Calculated properties

Bi4Te5S [R-3m] was studied in r2SCAN+rVV10, where its volumetric mass density equals 7.44 g/cc, its energy relative to competing phases equals 3 meV per atom and its atomization energy per atom equals 2.85 eV atom⁻¹.

Within r2SCAN+rVV10, ThRu3C [Pm-3m] is found to have a volumetric mass density of 12.29 g/cc, an energy relative to competing phases of -47 meV per atom, an atomization energy per atom of 7.14 eV atom⁻¹ and an electronic DOS g(EF) of 0.37 per eV per atom.

Experiment gives Ta (Im-3m) a density of 16.67 g/cm³ (polycrystal, machined from rod) and a cohesive energy of 781 kJ/mol, or 8.09 eV per atom (0 K). Ta [Im-3m] was studied in DFT (r2SCAN), where its volumetric mass density equals 16.65 g/cc, its atomization energy per atom equals 7.96 eV atom⁻¹ and its electronic DOS g(EF) equals 1.226 per eV per atom.

Ag2InGaS4 [I-4] was studied in r2SCAN+rVV10, where its volumetric mass density equals 4.83 g/cc, its energy relative to competing phases equals 0 meV per atom and its atomization energy per atom equals 3.61 eV atom⁻¹.

W2Tc3Al [P4/mmm] was studied in DFT (r2SCAN), where its volumetric mass density equals 12.90 g/cc, its energy relative to competing phases equals -38 meV per atom, its atomization energy per atom equals 6.65 eV atom⁻¹ and its electronic DOS g(EF) equals 0.37 per eV per atom.

Within r2SCAN+rVV10, Ca₂AgO₂Cl₂ [I4/mmm, #139] is found to have a volumetric mass density of 3.96 g/cc, an energy relative to competing phases of 125 meV per atom, an atomization energy per atom of 4.39 eV atom⁻¹ and an electronic DOS g(EF) of 0.10 per eV per atom.

Experimentally, LiAlO2 (R-3m) has a density of 3.4 g/cm³ (α, theoretical density). Within DFT (r2SCAN), alpha-LiAlO₂ is found to have a volumetric mass density of 3.42 g/cc, an energy relative to competing phases of -82 meV per atom and an atomization energy per atom of 5.68 eV atom⁻¹.

In the lab, CaNb2O6 (Pbcn) shows a density of 4.72 g/cm³. Within DFT (r2SCAN), CaNb₂O₆ (calcium niobium oxide) [C2/m, #12] is found to have a volumetric mass density of 4.31 g/cc, an energy relative to competing phases of 16 meV per atom and an atomization energy per atom of 6.67 eV atom⁻¹.